Simulation summary

At the DFT-PBE level, BaSrHfTiO6 [F-43m] (+1.2% biaxial strain in the (110) plane) shows a strain energy of 3.502 meV per atom and a half-trace of the in-plane stress tensor (compression negative) of 3.420 GPa.
According to MACE-MPA-0 (machine-learned potential), Cs2ScTlCl6 (cesium scandium thallium chloride) [Fm-3m, no. 225] (ε_biax = +1.6% in the (001) plane, all other strains zero) has a strain energy of 2.607 meV per atom and a half-trace of the in-plane stress tensor (compression negative) of 0.699 GPa.
According to SevenNet-l3i5 (machine-learned potential), Pd2Ni2GeSi3 [Pm] (+0.5% biaxial strain in the (001) plane) has a strain energy of 0.261 meV per atom and a half-trace of the in-plane stress tensor (compression negative) of 0.613 GPa.
According to PET-OMat-S (machine-learned potential), yttria [R-3c, no. 167] (ε_biax = -2.4% in the (11-20) plane, all other strains zero) has a strain energy of 16.70 meV per atom and a half-trace of the in-plane stress tensor (compression negative) of -7.946 GPa.
At the MEAM (force field) level, intermetallic Co7Ni [Pmm2, no. 25] (ε_biax = -0.75% in the (001) plane) shows a strain energy of 1.368 meV per atom and a half-trace of the in-plane stress tensor (compression negative) of -2.683 GPa.
At the DFT-PBE level, monoclinic hafnia [P2_1/c, no. 14] (ε_biax = +3% in the (001) plane) shows a strain energy of 24.51 meV per atom and a half-trace of the in-plane stress tensor (compression negative) of 11.07 GPa.
At the SevenNet-0 (machine-learned potential) level, MgCdIn4O8 (magnesium cadmium indium oxide) [F-43m, no. 216] (uniaxially strained by -3% along [110]) shows a strain energy of 4.929 meV per atom and a tension-positive uniaxial stress of -3.791 GPa.
At the DFT-r2SCAN level, Sr2ZrSnO6 [I4/m] (+1.5% biaxial strain in the (001) plane) shows a strain energy of 5.161 meV per atom and a half-trace of the in-plane stress tensor (compression negative) of 4.229 GPa.
At the rigid-ion Morse (force field) level, Mg2ZnO3 (magnesium zinc oxide) [P-3m1, no. 164] (ε_biax = +1.5% in the (0001) plane) shows a strain energy of 4.559 meV per atom and a half-trace of the in-plane stress tensor (compression negative) of 5.074 GPa.
At the DFT-PBEsol level, ordered Ge0.25Si0.75O2 [C2, no. 5] (+2.4% axial strain along [010] at fixed cross-section) shows a strain energy of 0.791 meV per atom and a tension-positive uniaxial stress of 1.105 GPa.
At the DFT-r2SCAN level, Fe4Ni [C2/m] (+3% biaxial strain in the (100) plane) (remark: doubtful: it includes the strain energy of another functional's geometry) shows a strain energy of -12.40 meV per atom.
According to DFT-PBEsol, InAlO3 (indium aluminum oxide) [P6_3/mmc, no. 194] (uniaxially strained by +1% along [0001]) has a strain energy of 0.716 meV per atom and a tension-positive uniaxial stress of 2.328 GPa.